DFT results

As$_2$Sb$_2$SeTe$_4$S, free-standing 2D crystal
functional: PBEsol
formation energy: -0.1 eV per atom

BiGaO$_3$ (R3c)
functional: PBE+D3(BJ)
formation energy: -1.6 eV per atom

Cu$_4$S$_3$O, free-standing 2D crystal
functional: PBEsol
formation energy: 0.0 eV per atom

In$_4$AlAs$_4$Sb (I-4)
functional: PBEsol
formation energy: -0.2 eV per atom

cadmium(II) chloride (CdCl$_2$) (R-3m), free-standing 2D crystal, 1 ML
functional: LDA
formation energy: -1.3 eV per atom

ThFe$_2$CSi (Cmcm)
functional: PBEsol
formation energy: -0.6 eV per atom

AlB2-type VB2 (P6/mmm)
functional: MACE-MPA-0 (machine-learned potential)
formation energy: -0.7 eV per atom
observed: formation enthalpy -0.7044 eV/atom (hexagonal)

CaMnCoP$_2$ (I-4m2)
functional: rev-vdW-DF2
remark: doubtful: it includes the strain energy of another functional's geometry
formation energy: -0.9 eV per atom

alpha-zirconium nitride bromide
functional: MACE-MPA-0+D3(BJ) (machine-learned potential)
formation energy: -1.8 eV per atom

LaY (P3m1)
functional: vdW-DF2
remark: doubtful: it includes the strain energy of another functional's geometry
formation energy: 0.0 eV per atom

HfZrSi$_2$Se$_2$ (Imma)
functional: LAK
remark: doubtful: it includes the strain energy of another functional's geometry
formation energy: -1.0 eV per atom

In3Ga2AlAs3N3 (P3m1)
functional: r²SCAN
remark: doubtful: it includes the strain energy of another functional's geometry
formation energy: -0.2 eV per atom

PdPtTe$_2$ (P2$_1$/m)
functional: PBE
remark: doubtful: it includes the strain energy of another functional's geometry
formation energy: -0.3 eV per atom

TiAlGa$_2$O$_6$ (R3)
functional: PBEsol
formation energy: -2.4 eV per atom

MnCo2 (P-3m1)
functional: PBEsol
formation energy: 0.1 eV per atom

ordered In0.25Ga0.25Al0.5 (Pm, No. 6)
functional: r²SCAN
formation energy: 0.2 eV per atom